Simulation summary

## bare a-HfO2, reaction [C6H7N]* + HfCl4 → [C6H7N]·HfCl4* at a full inhibitor layer of aniline (bound by aniline → C6H6N* + H*; 1.7 per nm²), 10 Pa gas pressure, 1.19 nm² cell
transition-state theory on rev-vdW-DF2//r2SCAN+rVV10 results
remark: not checked against measurements; an unconfirmed saddle; one patch of a glass that a learned potential made; the product can fall back, so it assumes a further step that takes 1 s; with estimated vibrations
log10 of the net rate per site in s⁻¹, ignoring competing reactions (150 °C): -5.6
log10 of the net rate per site in s⁻¹, ignoring competing reactions (250 °C): -4.5
log10 of the net rate per site in s⁻¹, ignoring competing reactions (350 °C): -3.8

## bare Ru(0001), reaction C12H28NSi* → CH2* + C11H26NSi* at a full inhibitor layer of (dimethylamino)dimethyl(octyl)silane (bound by SiMe2(nOct)(NMe2) → SiC12H28N* + ½ H2; 1.9 per nm²), 1.57 nm² cell
rev-vdW-DF2//r2SCAN+rVV10 results
remark: r2SCAN+rVV10 missed its lab check on layers' densities and losses; some of the layer's molecules broke further as it was packed; the reference surface relaxed to a lower form
activation barrier: 0.27 eV

## bare W(110), HfCl4 adsorbed on a full inhibitor layer of butanethiol (bound by BuSH → C4H9S* + ½ H2; 6.1 per nm²), less one molecule per cell,, 1.48 nm² cell
transition-state theory on optB88-vdW//r2SCAN+rVV10 results
remark: not checked against measurements; the reference layer relaxed to a lower form; with estimated vibrations
log10 of the rate constant of molecular desorption in s⁻¹ (150 °C): 10.8
log10 of the rate constant of molecular desorption in s⁻¹ (250 °C): 11.9
log10 of the rate constant of molecular desorption in s⁻¹ (350 °C): 12.6

## clean copper (111) surface, reaction RuO4 → RuO3* + O* at a full inhibitor layer of butanethiol (bound by BuSH → C4H9S* + ½ H2; 6.1 per nm²), 10 Pa gas pressure, 1.48 nm² cell
transition-state theory on optB88-vdW//r2SCAN+rVV10 results
remark: not checked against measurements; from a constrained structure, not a true saddle; the adsorbed precursor is ionized, so this holds only at about one per cell; the inhibitors move aside, over an unknown barrier; the top may be a constrained point on the way into the layer; the top of the way in, as none of the reaction's own was located; with estimated vibrations
log10 of the rate constant of the reaction from the adsorbed state in s⁻¹ (250 °C): -1.7

## amorphous SiO2 film surface with an areal OH density of 4.1/nm², reaction O-H* + MoCl5 → O-MoCl4* + HCl at a full inhibitor layer of phenol (bound by phenol + OH* → C6H5O* + H2O; 4.1 per nm²), less one molecule per cell,, supercell area of 1.45 nm²
r2SCAN+rVV10 results
remark: one patch of a glass that a learned potential made; the slab has a lower form
reacting H-Cl distance at the transition state: 1.39 Å
reacting Mo-O distance at the transition state: 2.06 Å
reacting O-H distance at the transition state: 1.45 Å
reacting Mo-Cl distance at the transition state: 2.72 Å

## amorphous Si3N4 with 4.3 NH2 and 4.3 NH per nm², reaction N-H* + HfCl4 → N-HfCl3* + HCl at a full inhibitor layer of pinacolborane (bound by HBpin + H* → BC6H12O2* + H2; 1.7 per nm²), less one molecule per cell,, 1.16 nm² cell, gas at 10 Pa
transition-state theory on rev-vdW-DF2//r2SCAN+rVV10 results
remark: not checked against measurements; its edge-sharing tetrahedra may be unusually reactive; one patch of a glass that a learned potential made; the slab has a lower form; with estimated vibrations
log10 of the net rate per site in s⁻¹, ignoring competing reactions (150 °C): 2.6
log10 of the net rate per site in s⁻¹, ignoring competing reactions (250 °C): 4.1
log10 of the net rate per site in s⁻¹, ignoring competing reactions (350 °C): 4.1

## Ge(100)-(2×1):H with one H per dimer atom, reaction Ge-H* + Ru(tmm)(CO)3 → Ge-Ru(CO)3(tmm·H)* (Ru(tmm)(CO)3 = tricarbonyl(trimethylenemethane)ruthenium), supercell area of 1.28 nm²
HSE06-D3(BJ)//r2SCAN+rVV10 results
remark: not checked against measurements
reaction energy (from the separated reactants to the adsorbed products): -1.37 eV

## bare TiN(100), reaction [C4H9S]* + AlH3(NMe3) → H* + [C4H9S]AlH2(NMe3) (AlH3(NMe3) = trihydrido(trimethylamine)aluminium) at a full inhibitor layer of butanethiol (bound by BuSH → C4H9S* + ½ H2; 5.6 per nm²), less one molecule per cell,, 1.78 nm² cell
r2SCAN+rVV10 results
remark: not checked against measurements; from a constrained structure, not a true saddle; the products lie above the transition state; the reference layer relaxed to a lower form; the top may be a constrained point on the way into the layer
transition-state energy (relative to the separated reactants): 0.06 eV

## wurtzite CoO(0001) with 5.7 bridging OH per nm² (a model of cobalt's native oxide), reaction MoCl5 → MoCl4* + Cl* at a full inhibitor layer of butylphosphonic acid (bound by BuPO3H2 → PC4H10O3* + H*; 2.8 per nm²), less one molecule per cell,, 1.40 nm² cell, gas at 10 Pa
transition-state theory on rev-vdW-DF2//r2SCAN+rVV10 results
remark: not checked against measurements; a surface atom is drawn up, over an unknown barrier; from a constrained structure, not a true saddle; in the adsorbed product the ligand only bridges to the surface; its electronic state is in doubt; the product can fall back, so it assumes a further step that takes 1 s; this method nearly closes the oxide's gap; with estimated vibrations
log10 of the net rate per site in s⁻¹, ignoring competing reactions (250 °C): 4.0
log10 of the net rate per site in s⁻¹, ignoring competing reactions (400 °C): 1.9
log10 of the net rate per site in s⁻¹, ignoring competing reactions (550 °C): -0.9

## bare c-TaN(100) (distorted), reaction Ta(NMe2)5 → Ta(NMe2)4* + NMe2* (Ta(NMe2)5 = pentakis(dimethylamido)tantalum), supercell area of 1.54 nm²
RPBE//r2SCAN+rVV10 results
remark: r2SCAN+rVV10 missed its lab check on barriers; a higher saddle may lie on the way; a structure isn't fully relaxed; its electronic state is in doubt; the adsorbed molecule has a nearly broken bond; the ideal slab's distortion is peculiar to this cell; the saddle covers only part of the step; the saddle may be that of another motion
activation barrier (from the adsorbed state): 0.28 eV

## amorphous Al2O3 surface with 7.2 F atoms per nm², MoCl5 adsorbed on a full inhibitor layer of aniline (bound by aniline → aniline*; 0.9 per nm²), 10 Pa gas pressure, 1.11 nm² cell
transition-state theory on optB88-vdW//r2SCAN+rVV10 results
remark: not checked against measurements; one patch of a glass that a learned potential made; the slab has a lower form; with estimated vibrations
log10 of the equilibrium fractional coverage by the intact molecule, ignoring reactions (400 °C): -7.1

## amorphous Ta2O5 with 4.7 OH per nm², carrying the product of O-H* + MoOCl4 → O-MoOCl3* + HCl, reaction MoOCl3* + H2 → MoHOCl2* + HCl, supercell area of 1.27 nm²
r2SCAN+rVV10 results
remark: not checked against measurements; one patch of a glass that a learned potential made; the precursor's own reaction is doubtful; the slab has a lower form
reaction energy (from the separated reactants to the adsorbed products): 0.57 eV
reaction energy (from the separated reactants to the separated products): 1.00 eV
desorption energy of the gaseous product: 0.43 eV

## clean cobalt (0001) surface, reaction Mo(PhEt)2 → Mo(PhEt)* + PhEt* (Mo(PhEt)2 = bis(ethylbenzene)molybdenum), supercell area of 1.47 nm²
rev-vdW-DF2//r2SCAN+rVV10 results
remark: r2SCAN+rVV10 missed its lab check on barriers; a structure isn't fully relaxed; from a constrained structure, not a true saddle
transition-state energy (relative to the separated reactants): -1.49 eV

## bare Mo(110), reaction Mo(CO)6 → Mo(CO)5* + CO* at a full inhibitor layer of butanethiol (bound by BuSH → C4H9S* + ½ H2; 5.9 per nm²), 1.54 nm² cell, gas at 10 Pa
transition-state theory on r2SCAN+rVV10 results
remark: not checked against measurements; a higher saddle may lie on the way; from a constrained structure, not a true saddle; other bonds change too; the inhibitors move aside, over an unknown barrier; the top is only an upper limit; the top may be a constrained point on the way into the layer; with estimated vibrations
log10 of the reverse rate constant in s⁻¹ (250 °C): -9.8

## amorphous MoO3 with 4.1 OH per nm² (a model of molybdenum's native oxide), carrying the product of Ru(cymene)(chd) → Ru(cymene)* + chd, reaction Ru(cymene)* + H2 → RuH(cymene)* + H* (with that H on an atom that held the fragment), 10 Pa gas pressure, 1.46 nm² cell
transition-state theory on optB88-vdW//r2SCAN+rVV10 results
remark: not checked against measurements; a lower path may exist; from a constrained structure, not a true saddle; includes a rearrangement of the surface; one patch of a glass that a learned potential made; the precursor's own reaction is doubtful; the product can fall back, so it assumes a further step that takes 1 s; with estimated vibrations
log10 of the net rate per site in s⁻¹, ignoring competing reactions (150 °C): -10.7
log10 of the net rate per site in s⁻¹, ignoring competing reactions (250 °C): -10.6
log10 of the net rate per site in s⁻¹, ignoring competing reactions (350 °C): -10.5
log10 of the net rate per site in s⁻¹, ignoring competing reactions (450 °C): -10.4

## disordered RuO2 on Ru(0001) with an OH density of 3.8 nm⁻² (ruthenium native-oxide model), reaction O-H* + HfCp(OMe)3 → O-Hf(OMe)3* + CpH (HfCp(OMe)3 = (cyclopentadienyl)trimethoxohafnium), supercell area of 1.57 nm²
rev-vdW-DF2//r2SCAN+rVV10 results
remark: not checked against measurements; its electronic state is in doubt; one patch of a glass that a learned potential made
reaction energy (from the separated reactants to the adsorbed products): -0.73 eV
reaction energy (from the separated reactants to the separated products, with the surface annealed): -0.23 eV